Calculated properties

[rigid-ion Morse (force field)] SnTiBa2O6 in P4mm, +1% (001) biaxial strain (remark: doubtful): energy relative to the unstrained cell = 2.117 meV/atom, mean in-plane stress, positive in tension = 2.481 GPa
[DFT-PBEsol] MoW2Si6 in C222, -0.5% (001) biaxial strain: energy relative to the unstrained cell = 0.931 meV/atom, mean in-plane stress, positive in tension = -2.275 GPa